First-principles data

- rock-salt lead selenide (space group Fm-3m, cubic): LDA bulk modulus K 59 GPa; vs experiment: bulk modulus = 54 GPa (cubic, from elastic constants)